Q: What does r2SCAN on HSE06 geometries give for a Li dopant on a Zn site next to a N dopant on an O site (LiZn–NO) in monoclinic InGaZnO4 [P2/m] (Ga and Zn ordered in rows, charge +3, spin 1/2, on the O site with 2 Ga and 2 Zn at a mean 1.99 Å, about C1 symmetry, nucleus: Li with 2 O at 1.74 to 1.80 Å, 1 N at 1.86 Å and 1 Ga at 2.59 Å, part of the defect, 1.86 Å from the atom with the most spin)?
A: The isotropic ⁷Li hyperfine coupling a is 24.9 MHz, the axial ⁷Li hyperfine coupling b (A∥ = a + 2b) is 4.55 MHz, the quadrupole coupling eQVzz/h of ⁷Li is -0.35 MHz and the net spin on the atom (in its Voronoi cell) is 0.025 electrons.

Q: What does r2SCAN on HSE06 geometries give for a Li dopant on a Ga site (LiGa) in GaN (charge -1, spin 1/2, about C3v symmetry, nucleus: Li with 3 N at 1.96 Å, part of the defect, 2.45 Å from the atom with the most spin)?
A: The isotropic ⁷Li hyperfine coupling a is -6.54 MHz, the axial ⁷Li hyperfine coupling b (A∥ = a + 2b) is 2.10 MHz, the quadrupole coupling eQVzz/h of ⁷Li is -0.40 MHz and the net spin on the atom (in its Voronoi cell) is 0.014 electrons.

Task: estimate the PBEsol on HSE06 geometries result for interstitial Li in monoclinic HfO2 [P21/c] (charge 0, spin 1/2, about C1 symmetry, nucleus: Li with 5 O at 1.82 to 2.11 Å and 2 Hf at 2.43 to 2.60 Å, part of the defect, 2.43 Å from the atom with the most spin) (remark: this charge is never the stable one).
Answer: isotropic ⁷Li hyperfine coupling a 0.45 MHz, axial ⁷Li hyperfine coupling b (A∥ = a + 2b) 0.64 MHz, quadrupole coupling eQVzz/h of ⁷Li -0.26 MHz and net spin on the atom (in its Voronoi cell) 0.009 electrons

Q: What does DD-PBE0 on HSE06 geometries give for Li on In's site in bixbyite In2O3 [Ia-3] (charge -1, spin 1/2, on the In site with 6 O at a mean 2.19 Å, about C1 symmetry, nucleus: Li with 3 O at 1.92 to 2.33 Å, part of the defect, 2.78 Å from the atom with the most spin) (remark: this charge is never the stable one)?
A: The isotropic ⁷Li hyperfine coupling a is -1.81 MHz, the axial ⁷Li hyperfine coupling b (A∥ = a + 2b) is 1.35 MHz, the quadrupole coupling eQVzz/h of ⁷Li is -0.14 MHz and the net spin on the atom (in its Voronoi cell) is -0.001 electrons.